amorphous SiO2 with 4.1 OH per nm², reaction O-H* + SiMe2Cl2 → O-SiMe2Cl* + HCl (SiMe2Cl2 = dichlorodimethylsilane), 1.45 nm² cell | r2SCAN+rVV10 (remark: one patch of a glass that a learned potential made; the reference surface relaxed to a lower form; the slab has a lower form) | transition-state Bader charge of the reacting O atom -1.54 e | transition-state Bader charge of the reacting H atom 0.67 e | transition-state Bader charge of the reacting Si atom 2.94 e | transition-state Bader charge of the reacting Cl atom -0.77 e